DFT results

Y5Ga2B8 (P4/mbm, tetragonal) was studied in r2SCAN, where its permittivity at 633 nm (ε1) equals 2.6 and its permittivity at 633 nm (ε2) equals 17.
Ta2WSi6 (C222, orthorhombic) was studied in r2SCAN, where its permittivity at 633 nm (ε1) equals 23 and its permittivity at 633 nm (ε2) equals 19.
Ta2Nb (I4/mmm, tetragonal) was studied in r2SCAN, where its permittivity at 633 nm (ε1) equals -3.3 and its permittivity at 633 nm (ε2) equals 8.6.
Within r2SCAN, CaCuAgSn2 (I-4m2) is found to have a permittivity at 633 nm (ε1) of 1.6 and a permittivity at 633 nm (ε2) of 12.
Pd3CuSb8 (R-3, rhombohedral) was studied in r2SCAN, where its permittivity at 633 nm (ε1) equals -1.7 and its permittivity at 633 nm (ε2) equals 34.
La3Ni3Si7 (Amm2, orthorhombic) was studied in r2SCAN, where its permittivity at 633 nm (ε1) equals -0.98 and its permittivity at 633 nm (ε2) equals 20.
Ta4InC2As (P-6m2, hexagonal) was studied in r2SCAN, where its permittivity at 633 nm (ε1) equals 5.8 and its permittivity at 633 nm (ε2) equals 18.
Within r2SCAN, Sc7Au3N2 (Cmmm, orthorhombic) is found to have a permittivity at 633 nm (ε1) of 5.2 and a permittivity at 633 nm (ε2) of 13.